Crystal	Space group	Case	Theory	Lowest optical phonon at the zone centre (negative if imaginary) [cm⁻¹]
TaMo	Cmmm	+3.6% shear strain between [100] and [010]	EAM (force field)	119.9
rhombohedral La3Au4	R-3, no. 148	-	SevenNet-0 (machine-learned potential)	34.76
Li2HgI4	I-4	-	revPBE+D3(BJ)	33.34
rhombohedral ordered Mg0.5Cd0.5S	R3m, no. 160	+2% equibiaxial strain in (0001), other strain components zero	PET-OMat-S (machine-learned potential)	64.96